Calculated properties

low-density amorphous structure of InGaZnO4 at 5.24 grams per cubic centimetre, Zn atom (bonded to 4 O; to 5 O without the defect; 3.73 Å from the defect) at an O vacancy holding two H (charge +2; as one H on metal and a hydroxyl; the missing O was bonded to 2 In and 1 Ga; nearest metals Ga at 1.8 Å, In at 2.3 Å, In at 2.4 Å, Ga at 3.2 Å and In at 3.4 Å); r2SCAN meta-GGA (remark: not checked against measurements; a learned potential made the glass; without the cell's charged background, about 0.2 eV higher per unit of positive charge; with the core hole its sign may differ); Zn 1s BE shift (initial state only) vs. mean Zn BE of the defect-free film -0.41 eV; defect-induced initial-state shift in the Zn 1s binding energy of the same atom 0.19 eV
a-InGaZnO (In:Ga:Zn = 1:1:4), Zn atom (bonded to 3 O and 1 H; to 4 O without the defect; 1.72 Å from the defect) at an O vacancy holding one H (charge -1; as H on metal; the missing O was bonded to 2 Ga and 1 Zn; nearest metals Ga at 1.8 Å, Zn at 1.9 Å, Ga at 2.7 Å, Ga at 3.1 Å and Ga at 3.4 Å); r2SCAN meta-GGA (remark: not checked against measurements; a learned potential made the glass; it may ionize in a larger cell; metals trap two of the electrons, and in HSE06 such forms are almost never as stable as charge +1; without the cell's charged background, about 0.2 eV higher per unit of positive charge; with the core hole its sign may differ); Zn 1s BE shift (initial state only) vs. mean Zn BE of the defect-free film 0.59 eV; defect-induced initial-state shift in the Zn 1s binding energy of the same atom 0.52 eV
amorphous In-Zn oxide (In:Zn = 1:3), Zn atom (bonded to 4 O; 3.81 Å from the defect) at interstitial H (charge -1; as H on metal; nearest metals Zn at 1.7 Å, Zn at 1.7 Å, Zn at 2.6 Å, Zn at 2.6 Å and Zn at 2.7 Å); r2SCAN meta-GGA (remark: not checked against measurements; a learned potential made the glass; usually not the lowest form at this charge; without the cell's charged background, about 0.2 eV higher per unit of positive charge; with the core hole its sign may differ); Zn 1s BE shift (initial state only) vs. mean Zn BE of the defect-free film -0.23 eV; defect-induced initial-state shift in the Zn 1s binding energy of the same atom -0.15 eV
a-InGaZnO (In:Ga:Zn = 2:1:1), Zn atom (bonded to 4 O; 3.53 Å from the defect) at interstitial H (charge +1; as a hydroxyl; nearest metals Ga at 2.5 Å, In at 2.7 Å, In at 3.0 Å, In at 3.3 Å and Zn at 3.5 Å); r2SCAN meta-GGA (remark: not checked against measurements; a learned potential made the glass; without the cell's charged background, about 0.2 eV higher per unit of positive charge; with the core hole its sign may differ); Zn 1s BE shift (initial state only) vs. mean Zn BE of the defect-free film -0.01 eV; defect-induced initial-state shift in the Zn 1s binding energy of the same atom 0.05 eV